At the LAK + Boltzmann transport with a constant relaxation time level, Rb2Zn5Sb4 [Cmcm] (r2SCAN structure, axes b < a < c) (remark: the same calculation in r2SCAN missed its lab check on Hall coefficients for a constant mean free path; without dispersion, so weakly bound layers or chains may lie too far apart; its Fermi surface is small, so slight doping could change this greatly; it has a gap, or nearly one, in some functional, so may be no metal; a component's sign depends on the scattering that is assumed; so anisotropic that a polycrystal's value can lie far from the mean) shows an ordinary Hall effect (OHE) coefficient in a weak a-axis magnetic field at 295 K (negative for electrons) of -4980 ×10⁻¹⁰ m³/C, an ordinary RH (B ∥ b, B → 0, 295 K) of -3640 ×10⁻¹⁰ m³/C, an ordinary part of the weak-field Hall coefficient at 295 K for H//c (RH < 0 if electron-like) of -3200 ×10⁻¹⁰ m³/C and a directional mean of the ordinary Hall coefficient for ωcτ ≪ 1 at 295 K (RH < 0 for electrons) of -3940 ×10⁻¹⁰ m³/C.